| formula | case | theory | remark | result |
|---|---|---|---|---|
| β-Si3N4(0001) at a coverage of 6.0 F nm⁻² plus 6.0 NH nm⁻² | ligand transfer F* + AlCl2(CH3) → Cl* + AlFCl(CH3), which hands Cl to a top Si atom (originally bonded to 3 N and 1 F), 1.50 nm² cell | r²SCAN+rVV10 | this method missed its lab check on barriers; a higher saddle may lie on the way; a lower path may exist | E_a from the adsorbed state 1.51 eV; transition-state energy relative to the separated reactants 0.57 eV; energy barrier of the back reaction from the adsorbed products 1.17 eV |
| α-cristobalite SiO2(101) with 4.9 single Si-OH groups per nm² | reaction O-Hf(C5H5)(NMe2)2* + N2H4 → O-Hf(C5H5)(NMe2)(NHNH2)* + HNMe2 (co-reactant's ligand exchange; following O-H* + HfCp(NMe2)3 → O-Hf(C5H5)(NMe2)2* + HNMe2; the grafted Hf is bonded to one O of the surface), 1.63 nm² cell | rev-vdW-DF2//r²SCAN+rVV10 | r2SCAN+rVV10 missed its lab check on barriers; a lower path may exist | E_a from the adsorbed state 1.45 eV; transition-state energy relative to the separated reactants 0.58 eV; reverse barrier height with respect to the products in their adsorbed state 1.07 eV |